Simulation summary

(010) BaAu2SnS4 surface [I222], t_film = 7.7 Å; DFT (r2SCAN); EA: 4.01 eV